Computed values

## tetragonal GdIr2Ga2 (space group I4/mmm, no. 139), -1% axial strain in the [001] direction
PBEsol+U results
electronic density of states near the Fermi level (within about 0.2 eV): 0.463 states/eV per atom
electron spin polarization in an energy window around EF: -7.72 %
maximum local spin moment: 6.925 Bohr magnetons

## MoRu3Al2 (space group P4/mmm)
HSE06 results
electronic density of states near the Fermi level (within about 0.4 eV): 0.352 states/eV per atom